First-principles data

With r2SCAN, we obtain for the (100) surface of Sc2RuAg3 (P4/mmm) (ending in half a plane of RuAg2 over Sc2Ag) a WF of 3.80 eV. With r2SCAN, we obtain for BaCuSF (P4/nmm) an E_above_hull of 0.0 meV atom⁻¹, a cohesive energy (E_coh) of 4.72 eV atom⁻¹ and a density of 5.51 g cm⁻³. Calculations on O-site Cl in tetragonal barium tungsten oxide with r²SCAN with HSE06 band edges yield a zero-phonon line energy E_ZPL for capture of a hole by the defect with charge 0 of 4.00 eV, a relaxation energy E_rel (hole capture, initial charge 0) of 1.16 eV, an average vibrational quantum for hole capture by a center of charge 0 of 62 meV, a lower-bound estimate of the Huang–Rhys parameter S for hole trapping in charge state 0 of 18.8, a classical barrier for nonradiative hole capture in charge state 0 of 1.73 eV and a PL band maximum ħω_max for radiative capture of a VBM hole in charge state 0 of 2.84 eV. With HSE06, we obtain for a native Se interstitial in LiTbSe2 (R-3m, #166) (remark: further charges may be stable; 4f levels left out) a (+2/0) thermodynamic transition level above the valence band edge of 0.36 eV, a (+2/0) thermodynamic transition level below the conduction band edge of 1.95 eV, a (0/-2) thermodynamic transition level above the valence band edge of 2.19 eV and a (0/-2) thermodynamic transition level below the conduction band edge of 0.11 eV. Calculations on interstitial H in defect chalcopyrite ZnGa2Te4 (I-4) with r²SCAN+rVV10 with HSE06 band edges yield a ZPL position for electron capture by a center of charge 0 of 1.28 eV and an E_rel (e⁻ capture at q = 0) of 1.17 eV. Calculations on Ga-site Li neighboring Ga-site Li in beta-gallia with HSE06 (remark: the host may rearrange around Li_Ga–Li_Ga(+2); shallow levels aren't counted) yield an upper limit of the stable charge-state range of 2 e. Calculations on Be on B's site in BaAl(BO3)F2 (P-62c) with r²SCAN with HSE06 band edges (remark: further charges may be stable) yield a ZPL position for electron capture by a center of charge 0 of 6.67 eV, an E_rel (e⁻ capture at q = 0) of 1.40 eV, an average phonon energy for electron capture in charge state 0 of 64 meV, a Huang–Rhys factor (lower bound) for electron capture in the 0 charge state of 21.9, a classical barrier for nonradiative electron capture in the 0 charge state of 4.96 eV and an emission peak energy for radiative electron capture in charge state 0 of 5.27 eV. Calculations on Mg on Cu's site in Cu3NbSe2S2 (Cmm2) (site 4c at 0.25 0.25 0.48) with HSE06 (remark: further charges may be stable) yield a (+1/0) thermodynamic transition level above the valence band edge of 1.65 eV and a (+1/0) thermodynamic transition level below the conduction band edge of 0.67 eV. With r²SCAN with HSE06 band edges, we obtain for an As-on-Zn antisite defect in zinc pyroarsenate (C2/c, #15) (8f site at (0.02, 0.19, 0.04), most favorable growth conditions for the defect) (remark: further charges may be stable) a formation energy in the +1 charge state with the Fermi level at the valence band maximum of -1.31 eV. With r2SCAN, we obtain for N migration by the interstitial mechanism in ZrSiO4 (I41/amd) (zircon-type, charge -3) a three-dimensional migration energy of 1.59 eV. With r2SCAN, we obtain for an YFe4Al8(101) slab (I4/mmm, #139) (outermost layer Al, subsurface Fe2Al2 and, on the other side, outermost layer Al, subsurface YFe2Al2) an average surface energy of the two slab faces of 1.82 J/m2 and a mean tensile surface stress τ (in-plane average) of 0.5 N/m. With HSE06, we obtain for a Ba2GeSe4(010) slab (P2_1/m, #11) (outermost layer Se, subsurface Ba2GeSe2, from the bulk band edges) an electron affinity of 3.51 eV. Calculations on a Ho2ZnS4(001) slab (Pnma, #62) (outermost layer Zn, subsurface a half layer of S, S and 4 Ho) with r2SCAN yield an outward relaxation of surface Zn atoms relative to the slab center of -0.35 Å. Calculations on an yttrium monoaluminate(010) slab (Cmcm, #63) (outermost layer 2 Al, subsurface 2 O) with r2SCAN yield a γ_surf of 1.11 J/m2. Calculations on an Al-on-Tb antisite defect in Sr2TbAlSe5 (Cmc2_1, #36) with r²SCAN+rVV10 with HSE06 band edges yield a ZPL position for electron capture by a center of charge +1 of 2.21 eV, an E_rel (e⁻ capture at q = +1) of 0.78 eV, an average phonon energy for electron capture in charge state +1 of 21 meV, a Huang–Rhys factor (lower bound) for electron capture in the +1 charge state of 37.4, a classical barrier for nonradiative electron capture in the +1 charge state of 0.66 eV and an emission peak energy for radiative electron capture in charge state +1 of 1.43 eV. Calculations on a self-trapped hole polaron in Pr5Si2O8(SeO3)3F (P-1, #2) with r2SCAN yield an energy gain upon self-trapping of 0.85 eV, a trap level above the valence band edge of 2.09 eV and a lattice distortion energy of 1.24 eV.